{"compound": "Ti2Si", "space_group": "P63/mmc", "system": "(10-10) surface, 15.2 Å film", "method": "PBEsol", "surface energy γ [J/m²]": 2.59}
{"compound": "BaNiSb(110) slab", "space_group": "P2_13", "system": "9.7 Å thick film", "method": "r2SCAN", "surface energy γ [J/m²]": 0.65}
{"compound": "SrNiSiN", "space_group": "P4/nmm", "system": "(100) surface, 5.6 Å film", "method": "r2SCAN", "surface energy γ [J/m²]": 1.44}
{"compound": "IrRh2Pt", "space_group": "R-3m", "system": "(11-20) surface, 5.4 Å film", "method": "vdW-DF-cx", "remark": "doubtful: it includes the strain energy of another functional's geometry", "surface energy γ [J/m²]": 3.27}